DFT results

Crystal	Symmetry	Theory	Result
La2Pd3PtAl2	P3m1	r2SCAN meta-GGA	total DOS at the Fermi energy calculated with SOC 0.49 per eV per atom
ordered Ta0.8Nb0.2Se2	R3m	r2SCAN+rVV10	total DOS at the Fermi energy calculated with SOC 0.52 per eV per atom
RhPt3B2	Pm	r2SCAN meta-GGA	total DOS at the Fermi energy calculated with SOC 0.31 per eV per atom; binding energy per atom relative to free atoms (SOC included) 5.79 eV/atom
ordered Ba1.5Sr0.5Sb	Immm	r2SCAN+rVV10	total DOS at the Fermi energy calculated with SOC 0.51 per eV per atom
WRhIr2	Ama2	r2SCAN meta-GGA	total DOS at the Fermi energy calculated with SOC 0.58 per eV per atom; binding energy per atom relative to free atoms (SOC included) 6.75 eV/atom
AuSn3Te2	I4/mmm	r2SCAN+rVV10	total DOS at the Fermi energy calculated with SOC 0.38 per eV per atom
La2RhPt3Si4	P-4m2	r2SCAN meta-GGA	total DOS at the Fermi energy calculated with SOC 0.47 per eV per atom; binding energy per atom relative to free atoms (SOC included) 5.88 eV/atom
Hg2(HF2)F4	C2/m	r2SCAN meta-GGA	total DOS at the Fermi energy calculated with SOC 0.28 per eV per atom
PuNi	Cmcm	r2SCAN meta-GGA	total DOS at the Fermi energy calculated with SOC 1.64 per eV per atom
Li8AuIn2	R-3m	r2SCAN meta-GGA	total DOS at the Fermi energy calculated with SOC 0.30 per eV per atom
CsNiUTe3	Cmcm	r2SCAN+rVV10	total DOS at the Fermi energy calculated with SOC 0.32 per eV per atom
CuAg9Au2	P-1	r2SCAN meta-GGA	total DOS at the Fermi energy calculated with SOC 0.26 per eV per atom